First-principles data

compound  symmetry  method  formation energy E_f at the RPA level [eV per atom]  E_coh (RPA) [eV per atom]
RaBrCl  Pnma  the RPA on formation and cohesion (on r2SCAN's orbitals)  -2.67  3.90